DFT results

[r2SCAN+rVV10] Mg2Al2Te2Se3 (P-3m1) (remark: without LO-TO splitting): highest Γ-point phonon frequency = 469 cm-1